First-principles data

hydrogenated amorphous silicon carbonitride (SiCN:H) with 21% H (modelled as Si46N32C26H28), one CH4 molecule, at one cell's lowest site, centred 2.16 Å from the nearest atom of the undisturbed glass, closest contact H to H 1.79 Å, at rest
functional: r²SCAN+rVV10
remark: the glass is a bond-switching model; for the intact gas, which may also react with the glass
net Bader charge on the molecule: -0.02 e
maximum bond length in the molecule: 1.089 angstrom
maximum host-atom displacement: 0.25 angstrom
strain energy stored in the glass: 0.08 eV

OSG (SiCOH) with a Si-CH$_{2}$-Si to Si-O-Si ratio of 1:3 (Si$_{32}$C$_{16}$O$_{48}$H$_{32}$ cell), one H2 molecule, static, min.-energy site, 1 cell, d(center–nearest atom) = 2.73 Å in pristine glass, min. contact d(H···H) = 2.65 Å
functional: r²SCAN+rVV10
remark: the glass is a bond-switching model
net Bader charge on the molecule: -0.01 e
intramolecular bond length: 0.747 angstrom
maximum host-atom displacement: 0.09 angstrom
strain energy stored in the glass: 0.00 eV

hydrogenated amorphous carbon (a-C:H) with 36% H (modelled as C96H54), one triplet O2 molecule, at one cell's bottleneck, centred 1.8 Å from the nearest atom of the undisturbed glass, closest contact O to H 1.86 Å, at the transition state
functional: r²SCAN+rVV10
remark: the glass is a bond-switching model; the search can miss sites where the gas takes an electron or reacts; another electronic state may be lower; a lower path may be missing
net Bader charge on the molecule: -0.18 e
fraction of the free-molecule spin retained on the molecule: 0.90
intramolecular bond length: 1.242 angstrom
maximum host-atom displacement: 0.28 angstrom
strain energy stored in the glass: 0.22 eV

hydrogenated amorphous silicon nitride (SiN:H) with 20% H (modelled as Si44N62H26), one H2 molecule, at one cell's lowest site, centred 2.2 Å from the nearest atom of the undisturbed glass, closest contact H to H 2.15 Å, at rest
functional: r²SCAN+rVV10
remark: the glass is a bond-switching model
net Bader charge on the molecule: -0.02 e
intramolecular bond length: 0.747 angstrom
maximum host-atom displacement: 0.11 angstrom
strain energy stored in the glass: 0.02 eV

B/P co-doped amorphous silica (3 B and 2 P per 14 Si, Si$_{28}$B$_{6}$P$_{4}$O$_{75}$ supercell), one triplet O2 molecule, static, min.-energy site, 1 cell, d(center–nearest atom) = 3.01 Å in pristine glass, min. contact d(O···O) = 2.91 Å
functional: r²SCAN+rVV10
remark: the glass is a bond-switching model; the search can miss sites where the gas takes an electron or reacts
net Bader charge on the molecule: -0.02 e
fraction of the free-molecule spin retained on the molecule: 0.99
intramolecular bond length: 1.223 angstrom
maximum host-atom displacement: 0.05 angstrom
strain energy stored in the glass: 0.00 eV

Si$_{22}$C$_{22}$O$_{33}$H$_{66}$ model of organosilicate glass (SiCOH) with a methyl-to-silicon ratio of 1, one CO molecule, solute at rest in its lowest-energy site in one amorphous cell, centred 2.43 Å from the nearest atom of the solute-free host, minimum solute–host separation r(O–H) = 2.67 Å
functional: r²SCAN+rVV10
remark: the glass is a bond-switching model
net Bader charge on the molecule: -0.01 e
intramolecular bond length: 1.135 angstrom
maximum host-atom displacement: 0.35 angstrom
strain energy stored in the glass: 0.03 eV

porous OSG (SiCOH) with CH3/Si = 2/3 (Si$_{27}$C$_{18}$O$_{45}$H$_{54}$ cell), one HCl molecule, solute at rest in its lowest-energy site in one amorphous cell, centred 2.9 Å from the nearest atom of the solute-free host, minimum solute–host separation r(H–O) = 1.89 Å
functional: r²SCAN+rVV10
remark: the glass is a bond-switching model
net Bader charge on the molecule: -0.02 e
intramolecular bond length: 1.298 angstrom
maximum host-atom displacement: 0.11 angstrom
strain energy stored in the glass: 0.02 eV

Si$_{32}$P$_{4}$O$_{74}$ model of phosphosilicate glass with one phosphorus atom per eight silicon atoms, one HCl molecule, solute at rest in its lowest-energy site in one amorphous cell, centred 2.68 Å from the nearest atom of the solute-free host, minimum solute–host separation r(H–O) = 1.59 Å
functional: r²SCAN+rVV10
remark: the glass is a bond-switching model; for the intact gas, which may also react with the glass
net Bader charge on the molecule: -0.03 e
intramolecular bond length: 1.346 angstrom
maximum host-atom displacement: 0.33 angstrom
strain energy stored in the glass: 0.18 eV

a-SiO$_{2}$ with a low mass density, one CO2 molecule, static, min.-energy site, 1 cell, d(center–nearest atom) = 3.04 Å in pristine glass, min. contact d(O···O) = 2.95 Å
functional: r²SCAN+rVV10
remark: the glass is a bond-switching model
net Bader charge on the molecule: -0.01 e
maximum bond length in the molecule: 1.171 angstrom
maximum host-atom displacement: 0.13 angstrom
strain energy stored in the glass: 0.01 eV

amorphous silicon oxycarbide with 9% C and no H (modelled as Si42C10O64), one N2 molecule, at one cell's bottleneck, in a ring of 10 Si, 1 C and 9 O atoms, centred 2.35 Å from the nearest atom of the undisturbed glass, closest contact N to O 2.56 Å, at the transition state
functional: r²SCAN+rVV10
remark: the glass is a bond-switching model; for the intact gas, which may also react with the glass
net Bader charge on the molecule: 0.00 e
intramolecular bond length: 1.112 angstrom
maximum host-atom displacement: 0.19 angstrom
strain energy stored in the glass: 0.19 eV

amorphous Si$_{40}$O$_{40}$N$_{18}$C$_{10}$H$_{14}$ cell representing SiOCN with 11 at.% H, one NO molecule, solute at rest in its lowest-energy site in one amorphous cell, centred 3.13 Å from the nearest atom of the solute-free host, minimum solute–host separation r(N–H) = 2.80 Å
functional: r²SCAN+rVV10
remark: the glass is a bond-switching model; the search can miss sites where the gas takes an electron or reacts
net Bader charge on the molecule: -0.01 e
fraction of the free-molecule spin retained on the molecule: 0.97
intramolecular bond length: 1.164 angstrom
maximum host-atom displacement: 0.02 angstrom
strain energy stored in the glass: 0.00 eV

amorphous Si2N2O, one H2O molecule, at one cell's bottleneck, in a ring of 7 Si, 6 N and 1 O atoms, centred 0.96 Å from the nearest atom of the undisturbed glass, closest contact H to O 1.38 Å, at the transition state
functional: r²SCAN+rVV10
remark: a learned potential made the glass; for the intact gas, which may also react with the glass
net Bader charge on the molecule: -0.09 e
maximum bond length in the molecule: 1.017 angstrom
maximum host-atom displacement: 1.27 angstrom
strain energy stored in the glass: 3.13 eV

Al$_{2}$SiO$_{5}$ in non-crystalline form, one H2 molecule, transition state for passage through the bottleneck of one cell (ring of 2 Al, 3 Si and 5 O), centred 1.64 Å from the nearest atom of the undeformed glass, tightest contact H to O at 2.00 Å
functional: r²SCAN+rVV10
remark: a learned potential made the glass
net Bader charge on the molecule: -0.01 e
intramolecular bond length: 0.733 angstrom
maximum host-atom displacement: 0.50 angstrom
strain energy stored in the glass: 0.43 eV

hydrogenated amorphous silicon (a-Si:H) containing 10% hydrogen (H$_{12}$Si$_{108}$ supercell), one CH4 molecule, at one cell's bottleneck, in a ring of 11 Si atoms, centred 2.05 Å from the nearest atom of the undisturbed glass, closest contact H to Si 1.78 Å, at the transition state
functional: r²SCAN+rVV10
remark: a learned potential made the glass; bonds of the glass change; a lower path may be missing
net Bader charge on the molecule: -0.24 e
maximum bond length in the molecule: 1.109 angstrom
maximum host-atom displacement: 1.48 angstrom
strain energy stored in the glass: 1.58 eV
strain energy still stored in the matrix after removal of the gas species: 0.23 eV

InGaZnO$_{4}$ in non-crystalline form, one H2 molecule, transition-state geometry, one cell's bottleneck, ring composition 2 Ga, 1 In, 2 Zn, 5 O, center 1.55 Å from the nearest unperturbed host atom, shortest guest–host distance 1.86 Å (H–O)
functional: r²SCAN+rVV10
remark: a learned potential made the glass; bonds of the glass change; for the intact gas, which may also react with the glass
net Bader charge on the molecule: -0.02 e
intramolecular bond length: 0.757 angstrom
maximum host-atom displacement: 0.76 angstrom
strain energy stored in the glass: 0.75 eV

hydrogenated amorphous silicon carbide (SiC:H) with 42% H (modelled as Si40C44H60), one CO molecule, at one cell's bottleneck, in a ring of 12 Si and 12 C atoms, centred 1.31 Å from the nearest atom of the undisturbed glass, closest contact C to H 2.06 Å, at the transition state
functional: r²SCAN+rVV10
remark: the glass is a bond-switching model; for the intact gas, which may also react with the glass
net Bader charge on the molecule: -0.14 e
intramolecular bond length: 1.147 angstrom
maximum host-atom displacement: 0.85 angstrom
strain energy stored in the glass: 0.86 eV